First-principles data

1. the aqueous cleavage of the Si-O bond of Si(CH3)(OH)2-OSiH3 (a cluster model of a low-k organosilicate) by F⁻, 1 further explicit water, etchant at 1 mol/L, associative path: LC-ωPBE-D3(BJ)/SMD//B3LYP-D4 (remark: this method missed its lab check; the change with temperature is unreliable; with so few waters the barrier may be far off) log10 k (Eyring, per bond, k in s⁻¹, 80 °C, 1 M etchant) 5.9
2. Hf(HBr)NBr$_2$* → HfNBr$_2$* + HBr* on Hf/N-terminated HfN(100): optB88-vdW//rev-vdW-DF2 (remark: the same calculation in rev-vdW-DF2 missed its lab check; freeing the products takes more than this barrier; a reactant or product has no intact minimum) activation barrier relative to the adsorbed reactant 0.03 eV
3. bixbyite indium oxide (space group #206), In-site Mn, site In (C2), q = +1, 3 unpaired electrons, free-carrier scattering off, N$_{def}$ = 1×10²⁰/cm³: r2SCAN + T-matrix and Boltzmann transport (remark: this method missed its lab check on dopants that give free carriers; the defect's scattering is probably a little low; leaves out scattering by the defect's spin or reorientation) mean phonon-defect scattering rate at 0.5 THz (force-constant perturbation only) 0.012 ns⁻¹, mean phonon-defect scattering rate at 1 THz (force-constant perturbation only) 0.21 ns⁻¹, mean phonon-defect scattering rate at 1.5 THz (force-constant perturbation only) 1.1 ns⁻¹, mean phonon-defect scattering rate at 2 THz (force-constant perturbation only) 4.2 ns⁻¹, mean phonon-defect scattering rate at 3 THz (force-constant perturbation only) 32 ns⁻¹, mean phonon-defect scattering rate at 4 THz (force-constant perturbation only) 38 ns⁻¹
4. anatase TiO$_2$ (I41/amd) containing 1.8×10²¹ cm⁻³ substitutional Zr on Ti sites (6.25% site fraction), periodic dopants in charge state q = 0, undoped lattice parameters from r2SCAN, w/o SOC: TASK on r2SCAN geometries (remark: not checked against measurements) cell volume times rms matrix element of the dopant potential between conduction states separated by 0.66 Å⁻¹ and lying 0.12 eV from the band edge 36 eV Å³
5. WSi$_2$(110)/w-ZnO(0001)/WSi$_2$(110) heterostructure under short-circuit boundary conditions, 8 cation planes thick, tetragonal WSi2 strained to fit the film, abrupt single-domain model, planes counted from the interface that the polarization points away from: r2SCAN+rVV10 (remark: not checked against measurements; the electrode is strained by up to 5.8%) average cation Bader charge in cation layer 1 1.24 e, average cation Bader charge in cation layer 2 1.26 e, average cation Bader charge in cation layer 3 1.26 e, average cation Bader charge in cation layer 4 1.27 e, average cation Bader charge in cation layer 5 1.27 e, average cation Bader charge in cation layer 6 1.27 e
6. o-hafnium oxide (space group #29), Hf-site Zr next to Hf-site Ti, charge +1, spin 1/2, about C1 symmetry, nucleus: Zr with 7 O at 2.01 to 2.51 Å, part of the defect, 4.68 Å from the atom with the most spin: r2SCAN on HSE06 geometries (remark: hardly checked against measurements for such a metal; a lower, rearranged state exists; the electron may be partly the host's own; the isotropic part lacks core polarization; in a test radical the isotropic part was over 25% off the all-electron value) Zr-91 spin-dipolar hyperfine constant A$_{dip}$ (A∥ = A$_{iso}$ + 2A_dip) -1.41 MHz
7. α-quartz silica (space group #154), Si-site Zr next to Si-site Sn, charge +1, spin 1/2, about C1 symmetry, nucleus: Sn with 4 O at 1.90 to 2.01 Å, part of the defect, 2.01 Å from the atom with the most spin: DD-PBE0 on HSE06 geometries Voronoi spin population of the atom -0.009 electrons
8. homogeneous gas reaction RuCl2(CO)3 + SiCl3 → RuCl(CO)3 + SiCl4 (abstraction route): r2SCAN-D4//ωB97X-D3(BJ) (remark: the same calculation in ωB97M-V missed its lab check on transition metals' reaction enthalpies) heat of reaction ΔH at 298 K -129.8 kJ/mol
9. CH3CCHC(CH2)O adsorbed on Al-terminated NiAl(100): rev-vdW-DF2 minimum adsorbate–surface C–Al distance 2.04 Å, minimum adsorbate–surface O–Al distance 1.91 Å, longest intra-adsorbate C-C bond length 1.54 Å, C–O bond length in the adsorbate 1.35 Å
10. the reaction HCOOH* → COOH* + H* on Ir(111) precovered with 2.9 PF3 per nm², 1.03 nm² cell: r2SCAN+rVV10//rev-vdW-DF2 (remark: the same calculation in rev-vdW-DF2 missed its lab check on clean surfaces' barriers) activation barrier relative to the adsorbed reactant 0.60 eV, reverse activation energy relative to the separately adsorbed products 1.46 eV, change in apparent activation energy relative to the clean surface, both measured from the gas phase -0.05 eV
11. InAl$_3$As$_4$ (space group #215), Al-site Ba, alloy with an ordered atomic arrangement: DFT (r2SCAN) (remark: this charge state isn't settled) net atomic charge of Ba from Bader analysis, defect charge state +1 1.31 e
12. reaction TaH2(NH2)Cp2* → TaH2Cp2* + NH2* on N-terminated ε-TaN(10-11): optB88-vdW//rev-vdW-DF2 (remark: the same calculation in rev-vdW-DF2 missed its lab check; the barrier may be too low, as DFT didn't follow the whole path) activation barrier relative to the adsorbed reactant 1.08 eV
13. O vacancy near the interface of an amorphous Al$_2$O$_3$ layer on a MoS$_2$ monolayer, 3.7 Å into the amorphous Al2O3 from interface 1, total charge 0, reaction: the O vacancy + H2 → 2 H on its cations: RPBE (remark: one path at one site in one model; an end point may not be fully relaxed; may include a change elsewhere in the stack; not checked against measurements) energy of the final state with respect to the neutral site plus free H$_2$ 0.12 eV
14. WF$_6$ adsorbed on hydroxylated α-Al$_2$O$_3$(1$\bar{1}$02), with 4.1 terminal OH and 4.1 bridging OH per nm², molecularly adsorbed at 0.82 per nm²: RPBE-D3//r2SCAN+rVV10 (remark: not checked against measurements; a bond of the surface opens) adsorption energy (negative if bound) -1.78 eV
15. InGaZnO$_4$ (amorphous, surface OH: 6.9 nm⁻²), band of the O-H stretch of OH bonded to two Zn (one mode per cell) at the reacting site before the step O-H* + HfCl4 → O-HfCl3* + HCl, cell area 1.2 nm²: DFT (PBEsol) (remark: such values missed their lab check in r2SCAN+rVV10; one small patch, and a learned potential made the glass) vibrational frequency in the harmonic approximation 3642 cm-1
16. clean (0001) surface of ruthenium, band of the bend of CH bonded to two C, Pt and Ru (the highest in wavenumber of 8 such; one mode per cell) at the reacting site after the step Pt(MeCp)Me3 → C9H15Pt* + H* (Pt(MeCp)Me3 dissociates at a C-H bond of the ring's methyl), cell area 1.0 nm²: rev-vdW-DF2 (remark: not checked against measurements; the product may have lower forms) infrared intensity per cell for polarization perpendicular to the surface 1.2 km/mol
17. short-circuited Pt(111)/wurtzite AlN(0001)/Pt(111) capacitor, 8 cation planes thick, fcc Pt strained to fit the film, abrupt single-domain model, with 1/3 H added for each outermost cation at its top interface, polarized toward the top interface, planes counted from the interface that the polarization points away from: r2SCAN+rVV10 (remark: not checked against measurements; an electrode reconstructed) DOS(E$_F$) of cation plane 1 0.0063 per eV per cation, DOS(E$_F$) of cation plane 2 0.0012 per eV per cation, DOS(E$_F$) of cation plane 3 0.00013 per eV per cation, DOS(E$_F$) of cation plane 4 2.3e-05 per eV per cation, DOS(E$_F$) of cation plane 5 5.7e-05 per eV per cation, DOS(E$_F$) of cation plane 6 0.00030 per eV per cation
18. amorphous Ga2O3, Ga atom (bonded to 5 O; 3.53 Å from the defect) at interstitial H (charge -1; as H on metal; nearest metals Ga at 1.7 Å, Ga at 1.9 Å, Ga at 2.8 Å, Ga at 3.2 Å and Ga at 3.3 Å): LAK on r2SCAN geometries (remark: such values missed their lab check; a learned potential made the glass; usually not the lowest form at this charge) ⁷¹Ga quadrupolar coupling constant C_Q -25.9 MHz
19. a-GaZnO (Ga:Zn = 1:2), Zn atom (bonded to 3 O; to 4 O without the defect; 2.52 Å from the defect) at an O vacancy (charge +2; the missing O was bonded to 1 Ga and 3 Zn; nearest metals Zn at 2.1 Å, Zn at 2.3 Å, Zn at 2.5 Å, Ga at 3.1 Å and Zn at 3.3 Å): HSE06 on r2SCAN geometries (remark: such values missed their lab check; a learned potential made the glass; includes a lasting rearrangement of the glass) zinc-67 quadrupolar coupling C_Q 50.1 MHz
20. amorphous In-Zn oxide (In:Zn = 1:3), O atom (bonded to 2 In and 1 Zn; 2.97 Å from the defect) at an O vacancy (charge +2; the missing O was bonded to 1 In and 3 Zn; nearest metals Zn at 2.2 Å, Zn at 2.4 Å, Zn at 2.4 Å, In at 2.6 Å and Zn at 3.1 Å): LAK on r2SCAN geometries (remark: such values missed their lab check; a learned potential made the glass; the sign means little, as η is near 1) ¹⁷O QCC (C_Q) 5.40 MHz
21. the transition state of the gas-phase protolysis Rh(EtCp)(CO)2 + N2H4 → Rh(NH2NH)(CO)2 + EtCpH, singlet path; EtCpH: 1-ethylcyclopentadiene: ωB97X-D3(BJ) distance between the H and C atoms of the bond being made 1.20 Å, Mayer bond order of the developing hydrogen–carbon bond 0.71
22. clean wurtzite ZnO(10$\bar{1}$0), O atom (in CH3O; bonded to C, and to 2 Zn of the surface) of the adsorbed product of the step MeOH → OMe* + H* (MeOH dissociates at a bond to H), adsorbed at an areal density of 0.75/nm²: HSE06 ΔSCF on r2SCAN+rVV10 geometries (remark: not checked against measurements; the product may have lower forms) ΔBE(O 1s) vs. O bonded to H and C in MeOH(g) -3.13 eV
23. wurtzite aluminum nitride, Al-site Zr next to N-site O, charge -2, C1 symmetry, atom: the defect's O, with 3 Al and 1 Zr as neighbours: DFT (r2SCAN) largest eigenvalue of the on-site force-constant matrix (all other atoms held fixed) 27.5 eV/Å², on-site force constant along the intermediate principal axis (all other atoms fixed) 21.8 eV/Å², self-force constant along the softest principal axis with the rest of the lattice frozen 9.38 eV/Å²
24. titanium silicon carbide (space group #194), Be at an interstitial site: optB86b-vdW on r2SCAN geometries (remark: not checked against measurements) solution energy of Be relative to bulk Be 0.43 eV
25. bare Mo(110), ordered monolayer of C6H6O (R-OH → RO* + ½ H2, R = phenyl): BEEF-vdW on rev-vdW-DF2 geometries (remark: this kind of calculation missed its lab check; at one density or more, a ring has leant over, and binds through its carbons) molecular areal density of lowest energy per molecule (candidates 3.58, 4.09 and 4.77) 4.77 molecules/nm²
26. Zn_Al point defect close to the interface of amorphous Al$_2$O$_3$ on amorphous InGaZn$_4$O$_7$, interface 2, depth 0.9 Å into a-Al$_2$O$_3$, 5 oxygen neighbors: hybrid DFT (HSE06) (remark: one site in one model; this method missed its lab check) A$_{iso}$(17O) of the atom with the highest spin population, q = 0 -53.0 MHz
27. gaseous AlC7H23N2Si2 in the saturated vapor over solid Al2(hmds)2(Me)2(NH2)2, hypothetical P21/c molecular crystal with 2 formula units in the primitive cell, packing taken from the Ga analog: r2SCAN+rVV10//rev-vdW-DF2 (remark: the same calculation in rev-vdW-DF2 missed its lab check on differences between like compounds; melting and decomposition are ignored; a very soft mode may overstate the entropy and pressure) molar fraction at a saturation vapour pressure of 1 Torr 4.3e-06
28. cadmium telluride (space group #216), S_Te at the Te core of the 30° Shockley partial dislocation, Burgers vector 1/6⟨112⟩, line direction ⟨110⟩, glide plane (111), lowest-energy core found, one defect per 18.5 Å of line: dielectric-dependent r2SCAN hybrid on r2SCAN geometries (remark: the same calculation in r2SCAN missed its lab check in Si) defect–dislocation binding energy for q = 0, positive for attraction 0.16 eV
29. amorphous In-Ga-Zn oxide (In:Ga:Zn = 1:3:2), Ga atom (with a share of the trapped electrons; neighbours O at 1.88, 1.95 and 1.98 Å; nearest metal Ga at 2.52 Å; 1.64 Å from the defect) at an O vacancy holding one H (charge -1; as H on metal; the missing O was bonded to 2 Ga and 1 Zn; nearest metals Ga at 1.5 Å, Ga at 1.6 Å, Zn at 2.0 Å, Ga at 3.5 Å and Zn at 3.5 Å): LAK on r2SCAN geometries (remark: such values missed their lab check; a learned potential made the glass; metals trap two of the electrons, and in HSE06 such forms are almost never as stable as charge +1) ⁷¹Ga quadrupolar coupling constant C_Q -28.7 MHz, quadrupolar asymmetry 0.61
30. clean (111) surface of palladium, F atom (bonded to 2 Pd of the surface) of reacted ClF3 (split into Cl (on Pd) and 3 × F (on Pd)), adsorbed at an areal density of 0.95/nm²: RPBE ΔSCF on r2SCAN+rVV10 geometries (remark: its lab check passed, but had no case like this; other products may be lower) BE(F 1s) relative to the Fermi edge with single-line experimental calibration 681.93 eV
31. gas-phase dissociative ionization e⁻ + ZrCl(NMe2) → ZrCl + NMe2⁺ (rearranged) + 2 e⁻: PBE0-D3(BJ)//ωB97X-D3(BJ) (remark: not checked against measurements; a ground state's spin is unsure) 0 K thermochemical limit for the reaction 9.80 eV
32. substitutional Cl on the O site in amorphous In-Ga-O (In:Ga = 1:2), O site, d(Ga–O) = 1.87, 1.88, 2.04 Å in the defect-free cell: DFT (r2SCAN) (remark: a learned potential made the glass; not checked against measurements; one site in one model) Fermi level, counted upwards from the conduction band minimum, at which the ion takes two electrons and parts into a neutral O vacancy and a distant ion (charge +1) 0.82 eV